First-principles data

The reaction N-H* + NiCp2 → N-Ni(C5H5)* + CpH (first ligand exchange) on (0001) surface of β-Si3N4 covered by 6.0 NH2 and 6.0 NH per nm² (surface cell area 1.50 nm²) was studied in transition-state theory on HSE06-D3(BJ)//r²SCAN+rVV10 (remark: r2SCAN+rVV10 missed its lab check on barriers; a second program differs on some of this step's energies), where its lg(k/s⁻¹), adsorbed state → TS, at 100 °C equals -8.7, its lg(k/s⁻¹), adsorbed state → TS, at 200 °C equals -4.2, its lg(k/s⁻¹), adsorbed state → TS, at 300 °C equals -1.2 and its lg(k/s⁻¹), adsorbed state → TS, at 400 °C equals 0.8.

Within transition-state theory on HSE06-D3(BJ)//r²SCAN+rVV10, the etch step (*O)3Si(OH) + HF(g) + H2O(g) → (*O)3SiF + H2O(g) + H2O(g) (HF replacing OH, with H2O as the proton's relay) on α-quartz SiO2(10-10) surface with 7.6 vicinal Si-OH groups per nm² (1.31 nm² supercell) (remark: r2SCAN+rVV10 missed its lab check on barriers; the products lie above the transition state; the saddle may be that of another motion) is found to have a log₁₀[k(25 °C)/s⁻¹] for reaction from the adsorbed complex of -9.6, a log₁₀[k(250 °C)/s⁻¹] for reaction from the adsorbed complex of 0.2 and a log₁₀[k(600 °C)/s⁻¹] for reaction from the adsorbed complex of 5.6.

The reaction Si-H* + BCl3 → Si-Cl* + BHCl2 (ligand's swap with surface hydrogen) on Si(100)-(2×1), with one H on each dimer atom (1.18 nm² cell) was studied in transition-state theory on HSE06-D3(BJ)//r²SCAN+rVV10 with a CCSD(T) cluster correction (remark: not checked against measurements), where its log10(kf/s⁻¹) at 300 °C starting from the adsorbed pre-reaction complex equals 4.9 and its log10(kf/s⁻¹) at 400 °C starting from the adsorbed pre-reaction complex equals 5.9.

Within transition-state theory on HSE06-D3(BJ)//r²SCAN+rVV10 with a ωB97M-V cluster correction, the reaction F* + H* → HF(g) (recombinative desorption) at facing atoms of two dimer rows (Si-F and Ge-H) on otherwise passivated Si(001)-(2×1):H surface (2.36 nm² surface cell) (remark: r2SCAN+rVV10 missed its lab check on barriers; a state with two lone dangling bonds may have a lower, spin-polarized form; the products lie above the transition state) is found to have a log_10 of the elementary rate constant k in s⁻¹ for passage over the barrier at T = 400 °C of -10.0, a log_10 of the elementary rate constant k in s⁻¹ for passage over the barrier at T = 600 °C of -4.7, a log_10 of the elementary rate constant k in s⁻¹ for passage over the barrier at T = 800 °C of -1.3 and a log_10 of the elementary rate constant k in s⁻¹ for passage over the barrier at T = 1000 °C of 1.0.

Within transition-state theory on r²SCAN+rVV10, the reaction B(CH3)3(g) → B(CH3)2* + CH3* (dissociative adsorption) at two bonded surface atoms (bare Ge and bare Ge) on otherwise H-passivated Ge(110) surface (surface cell area 1.36 nm²) (remark: this method missed its lab check on barriers) is found to have a lg(k/s⁻¹), adsorbed state → TS, at 300 °C of 6.3, a lg(k/s⁻¹), adsorbed state → TS, at 400 °C of 7.2 and a lg(k/s⁻¹), adsorbed state → TS, at 500 °C of 7.8.